Ag1 Sc3 Si2 Zn3 (space group P-62m) by PET-MAD-S 1.6 (machine-learned potential) -> E_f -0.61 eV atom⁻¹
Au2 Cs3 P2 Rb1 (space group Pm) by r2SCAN -> directional harmonic mean hole mass ⟨1/mh*⟩⁻¹ 1.015 m₀